{"formula": "C18H15Cl2NO3", "sg": "P-1", "xc": "r2SCAN with spin–orbit coupling", "spin splitting of the valence band [meV]": 0.00, "spin-splitting parameter α of the valence band [eV Å]": 0.00, "conduction band spin-splitting energy [meV]": 0.00, "spin-splitting parameter α of the conduction band [eV Å]": 0.00}
{"formula": "Rb4As2Se5", "sg": "Cm", "xc": "r2SCAN with spin–orbit coupling", "spin splitting of the valence band [meV]": 35, "conduction band spin-splitting energy [meV]": 51}
{"formula": "KSbClF3", "sg": "Pbca, No. 61", "xc": "r2SCAN with spin–orbit coupling", "spin splitting of the valence band [meV]": 0.00, "spin-splitting parameter α of the valence band [eV Å]": 0.00, "conduction band spin-splitting energy [meV]": 0.00, "spin-splitting parameter α of the conduction band [eV Å]": 0.00}
{"formula": "NaSn2 intermetallic", "sg": "C2/m, No. 12", "xc": "r2SCAN with spin–orbit coupling", "spin splitting of the valence band [meV]": 0.00, "spin-splitting parameter α of the valence band [eV Å]": 0.00, "conduction band spin-splitting energy [meV]": 0.00, "spin-splitting parameter α of the conduction band [eV Å]": 0.00}
{"formula": "Ca2GeS4", "sg": "Fddd", "xc": "r2SCAN with spin–orbit coupling", "spin splitting of the valence band [meV]": 0.00, "spin-splitting parameter α of the valence band [eV Å]": 0.00, "conduction band spin-splitting energy [meV]": 0.00, "spin-splitting parameter α of the conduction band [eV Å]": 0.00}
{"formula": "Ac2AgSbO6", "sg": "C2/m, No. 12", "xc": "r2SCAN with spin–orbit coupling", "spin splitting of the valence band [meV]": 0.00, "spin-splitting parameter α of the valence band [eV Å]": 0.00, "conduction band spin-splitting energy [meV]": 0.00, "spin-splitting parameter α of the conduction band [eV Å]": 0.00}
{"formula": "Ba8Hf3Sb4O24", "sg": "I4/mmm, No. 139", "xc": "r2SCAN with spin–orbit coupling", "spin splitting of the valence band [meV]": 0.00, "spin-splitting parameter α of the valence band [eV Å]": 0.00, "conduction band spin-splitting energy [meV]": 0.00, "spin-splitting parameter α of the conduction band [eV Å]": 0.00}
{"formula": "magnesium zinc oxide (Mg2ZnO3)", "sg": "Cmc21, No. 36", "xc": "r2SCAN with spin–orbit coupling", "spin splitting of the valence band [meV]": 0.00, "conduction band spin-splitting energy [meV]": 0.00}
{"formula": "Tl2CeS2Br2", "sg": "I4/mmm, No. 139", "xc": "r2SCAN with spin–orbit coupling", "spin splitting of the valence band [meV]": 0.00, "spin-splitting parameter α of the valence band [eV Å]": 0.00, "conduction band spin-splitting energy [meV]": 0.00, "spin-splitting parameter α of the conduction band [eV Å]": 0.00}
{"formula": "C14H12N2O6", "sg": "P21/c, No. 14", "xc": "r2SCAN with spin–orbit coupling", "spin splitting of the valence band [meV]": 0.00, "spin-splitting parameter α of the valence band [eV Å]": 0.00, "conduction band spin-splitting energy [meV]": 0.00, "spin-splitting parameter α of the conduction band [eV Å]": 0.00}
{"formula": "strontium indium rhodium oxide (Sr3InRhO6)", "sg": "R-3c, No. 167", "xc": "r2SCAN with spin–orbit coupling", "spin splitting of the valence band [meV]": 0.00, "spin-splitting parameter α of the valence band [eV Å]": 0.00, "conduction band spin-splitting energy [meV]": 0.00, "spin-splitting parameter α of the conduction band [eV Å]": 0.00}
{"formula": "Na2ZnB2O5", "sg": "C2/c, No. 15", "xc": "r2SCAN with spin–orbit coupling", "spin splitting of the valence band [meV]": 0.00, "spin-splitting parameter α of the valence band [eV Å]": 0.00, "conduction band spin-splitting energy [meV]": 0.00, "spin-splitting parameter α of the conduction band [eV Å]": 0.00}
{"formula": "potassium indium protactinium chloride (KIn2PaCl8)", "sg": "P2/m, No. 10", "xc": "r2SCAN with spin–orbit coupling", "spin splitting of the valence band [meV]": 0.00, "spin-splitting parameter α of the valence band [eV Å]": 0.00, "conduction band spin-splitting energy [meV]": 0.00, "spin-splitting parameter α of the conduction band [eV Å]": 0.00}
{"formula": "Ba2HgSbP", "sg": "P21/m, No. 11", "xc": "r2SCAN with spin–orbit coupling", "spin splitting of the valence band [meV]": 0.00, "spin-splitting parameter α of the valence band [eV Å]": 0.00, "conduction band spin-splitting energy [meV]": 0.00, "spin-splitting parameter α of the conduction band [eV Å]": 0.00}
{"formula": "PbH2F6", "sg": "C2/c, No. 15", "xc": "r2SCAN with spin–orbit coupling", "spin splitting of the valence band [meV]": 0.00, "spin-splitting parameter α of the valence band [eV Å]": 0.00, "conduction band spin-splitting energy [meV]": 0.00, "spin-splitting parameter α of the conduction band [eV Å]": 0.00}
{"formula": "sodium thallium aluminum oxide (Na2TlAlO4)", "sg": "I-4, No. 82", "xc": "r2SCAN with spin–orbit coupling", "spin splitting of the valence band [meV]": 18, "spin-splitting parameter α of the valence band [eV Å]": 0.09, "conduction band spin-splitting energy [meV]": 0.00}
{"formula": "GeBr2", "sg": "Cmce, No. 64", "xc": "r2SCAN with spin–orbit coupling", "spin splitting of the valence band [meV]": 0.00, "spin-splitting parameter α of the valence band [eV Å]": 0.00, "conduction band spin-splitting energy [meV]": 0.00, "spin-splitting parameter α of the conduction band [eV Å]": 0.00}
{"formula": "Rb3Ca2Br3Cl4", "sg": "Immm", "xc": "r2SCAN with spin–orbit coupling", "spin splitting of the valence band [meV]": 0.00, "spin-splitting parameter α of the valence band [eV Å]": 0.00, "conduction band spin-splitting energy [meV]": 0.00, "spin-splitting parameter α of the conduction band [eV Å]": 0.00}
{"formula": "C13H8CuF3N2Se", "sg": "C2/m, No. 12", "xc": "r2SCAN with spin–orbit coupling", "spin splitting of the valence band [meV]": 0.00, "spin-splitting parameter α of the valence band [eV Å]": 0.00, "conduction band spin-splitting energy [meV]": 0.00, "spin-splitting parameter α of the conduction band [eV Å]": 0.00}
{"formula": "SrLa2TeO7", "sg": "P21/c, No. 14", "xc": "r2SCAN with spin–orbit coupling", "spin splitting of the valence band [meV]": 0.00, "spin-splitting parameter α of the valence band [eV Å]": 0.00, "conduction band spin-splitting energy [meV]": 0.00, "spin-splitting parameter α of the conduction band [eV Å]": 0.00}
{"formula": "C4H8BF4LiO", "sg": "P21/c", "xc": "r2SCAN with spin–orbit coupling", "spin splitting of the valence band [meV]": 0.00, "spin-splitting parameter α of the valence band [eV Å]": 0.00, "conduction band spin-splitting energy [meV]": 0.00, "spin-splitting parameter α of the conduction band [eV Å]": 0.00}
{"formula": "zinc indium sulfide (ZnIn2S4)", "sg": "P63mc, No. 186", "xc": "r2SCAN with spin–orbit coupling", "spin splitting of the valence band [meV]": 0.00, "conduction band spin-splitting energy [meV]": 0.00}
{"formula": "BaPd(PO4)2", "sg": "R-3, No. 148", "xc": "r2SCAN with spin–orbit coupling", "spin splitting of the valence band [meV]": 0.00, "spin-splitting parameter α of the valence band [eV Å]": 0.00, "conduction band spin-splitting energy [meV]": 0.00, "spin-splitting parameter α of the conduction band [eV Å]": 0.00}
{"formula": "K2Th2S5", "sg": "Cmce", "xc": "r2SCAN with spin–orbit coupling", "spin splitting of the valence band [meV]": 0.00, "spin-splitting parameter α of the valence band [eV Å]": 0.00, "conduction band spin-splitting energy [meV]": 0.00, "spin-splitting parameter α of the conduction band [eV Å]": 0.00}